Computed values

HfTi₇O₁₆ (space group P1, triclinic) / PBEsol / directional harmonic mean hole mass ⟨1/mh*⟩⁻¹: 1.535 m₀
A15 Ta₃Au (space group Pm3̄n, cubic) / EAM (force field) / VRH shear modulus G: 49.98 GPa / isotropic Young's modulus in the Voigt–Reuss–Hill (VRH) scheme: 137.1 GPa / second-order elastic constant C11: 289.9 GPa / second-order elastic constant C12: 121.8 GPa / second-order elastic constant C44: 34.82 GPa / Voigt-Reuss-Hill Poisson ratio ν_VRH: 0.371
CSe₂ (space group Pa3̄, cubic), at 3 GPa / DD-r²SCANH / calculated smallest valence-to-conduction band gap at the same k-point: 3.358 eV
NbTi₂O₆ (space group P4₂/mnm, tetragonal) / PBEsol / formation energy per atom: -3.0 eV atom⁻¹
Ti3CrTe6 (space group R-3) / r2SCAN / formation energy per atom: -0.8 eV atom⁻¹
CB₄Cl₆O (space group R3m, rhombohedral), at 0.5 GPa / LDA / me*: 3.42 m₀
KAlSe₂ (space group I4̄2d, tetragonal) / WC / average volume per atom: 28 Å³ per atom
AgPS (space group Pnma), +3% shear strain between [010] and [100] / PET-OMAD-S (machine-learned potential) / elastic strain energy: 0.540 meV atom⁻¹ / shear stress component: 0.282 GPa
MnCoZn₂ (space group I4/mmm, tetragonal), at 9 GPa / r2SCAN / near-Fermi-level density of states (DOS, window half-width ≈ 0.2 eV): 0.263 states/eV per atom / ⟨vF⟩: 7.221 10⁵ m/s / degree of spin polarisation around EF: -9.80 % / maximum atom-resolved spin moment: 3.569 μB / element-resolved orbital moment for the most magnetic element: 0.008 μB
C₆H₃Cl₃ (space group C2/c, monoclinic) / HSE06+D3 / min. H–1NN distance: 1.082 Å / maximum distance from H to its first-shell neighbors: 1.082 Å
GdY3Ti4O12 (space group Pm) / PBEsol (remark: not the ground state) / formation energy per atom: -3.3 eV atom⁻¹
GeHfO₃ (space group Pm3̄m, cubic), at 9 GPa / PBEsol / average volume per atom: 13 Å³ per atom
Ga5Al2Sb7 (space group I-4m2), -2.4% uniaxial strain along [001] / r2SCAN / average volume per atom: 29 Å³ per atom
Ti₃GaC (space group Pm3̄m, cubic), +3% biaxial strain in the (001) plane / HSEsol+SOC / calculated E_gap: 0.0 eV
Ba₂SrCaTe₄ (space group P2/m, monoclinic) / PET-OMat-S (machine-learned potential) / lowest zone-center optical phonon frequency (negative if imaginary): 43.94 cm^-1
Ir₄Ni₃Ag (space group P4̄m2, tetragonal) / r2SCAN / calculated density: 16.43 g/cc / average nearest-neighbour interatomic distance: 2.644 Å / length of lattice vector a: 3.752 Å / lattice constant c: 7.557 Å / average Ir-site bond length (12 nearest neighbors): 2.652 Å